Computed values

- wurtzite AlN co-doped with Mg (25% of cation sites) and Ti (25% of cation sites), σ = 0, single SQS configuration, Al24Mg12Ti12N48: DFT-HSE06 (remark: the same calculation in r2SCAN+rVV10 missed its lab check) high-frequency relative permittivity ε_∞ perpendicular to c 4.95, optical dielectric constant along the c-axis 5.19
- wurtzite AlN co-doped with Ca (12.5% of cation sites) and Ge (12.5% of cation sites), σ = 0, single SQS configuration, Al36Ca6Ge6N48: DFT-HSE06 (remark: the same calculation in r2SCAN+rVV10 missed its lab check) high-frequency relative permittivity ε_∞ perpendicular to c 4.42, optical dielectric constant along the c-axis 4.54
- wurtzite AlN with Y on 8.33% of the cation sites, stress-free, one quasi-random Al44Y4N48 cell: DFT-HSE06 (remark: the same calculation in r2SCAN+rVV10 missed its lab check) high-frequency relative permittivity ε_∞ perpendicular to c 4.35, optical dielectric constant along the c-axis 4.51
- wurtzite AlN co-doped with Be (12.5% of cation sites) and Zr (12.5% of cation sites), σ = 0, single SQS configuration, Al36Be6Zr6N48: DFT-HSE06 (remark: the same calculation in r2SCAN+rVV10 missed its lab check) high-frequency relative permittivity ε_∞ perpendicular to c 4.67, optical dielectric constant along the c-axis 4.87
- Hf-doped wurtzite GaN with Hf on 18.8% of cation sites and charge-compensating vacancies on 6.25% of cation sites, σ = 0, single SQS configuration, Ga36Hf9N48: r2SCAN+rVV10 (remark: this method missed its lab check) high-frequency relative permittivity ε_∞ perpendicular to c 5.70, optical dielectric constant along the c-axis 5.88
- wurtzite Al0.83Sc0.17N alloyed with La at 2.08% of the cation sites, σ = 0, single SQS configuration, Al39Sc8LaN48: DFT-HSE06 (remark: the same calculation in r2SCAN+rVV10 missed its lab check) high-frequency relative permittivity ε_∞ perpendicular to c 4.56, optical dielectric constant along the c-axis 4.72
- wurtzite AlN co-doped with Zn (16.7% of cation sites) and Ge (16.7% of cation sites), σ = 0, single SQS configuration, Al32Zn8Ge8N48: DFT-PBEsol (remark: the same calculation in r2SCAN+rVV10 missed its lab check) high-frequency relative permittivity ε_∞ perpendicular to c 5.11, optical dielectric constant along the c-axis 5.34
- wurtzite-structure GaN, (0001) film, biaxial in-plane strain of -3%: r2SCAN+rVV10 (remark: this method missed its lab check) high-frequency relative permittivity ε_∞ perpendicular to c 5.17, optical dielectric constant along the c-axis 5.59
- wurtzite AlN alloyed with Gd at 8.33% of the cation sites, σ = 0, single SQS configuration, Al44Gd4N48: DFT-PBEsol (remark: the same calculation in r2SCAN+rVV10 missed its lab check) high-frequency relative permittivity ε_∞ perpendicular to c 4.92, optical dielectric constant along the c-axis 5.11
- wurtzite GaN alloyed with Sc at 25% of the cation sites, (0001) film, -1% biaxial strain, one Ga36Sc12N48 SQS: DFT (LDA) (remark: the same calculation in r2SCAN+rVV10 missed its lab check) high-frequency relative permittivity ε_∞ perpendicular to c 6.00, optical dielectric constant along the c-axis 6.21
- wurtzite GaN co-doped with Ca (8.33% of cation sites) and Si (8.33% of cation sites), σ = 0, single SQS configuration, Ga40Ca4Si4N48: DFT-r2SCAN (remark: the same calculation in r2SCAN+rVV10 missed its lab check) high-frequency relative permittivity ε_∞ perpendicular to c 5.37, optical dielectric constant along the c-axis 5.52
- wurtzite AlN with Be on 6.25% of the cation sites and compensating vacancies on 2.08% of the N sites, σ = 0, single SQS configuration, Al45Be3N47: DFT-HSE06 (remark: the same calculation in r2SCAN+rVV10 missed its lab check) high-frequency relative permittivity ε_∞ perpendicular to c 4.14, optical dielectric constant along the c-axis 4.33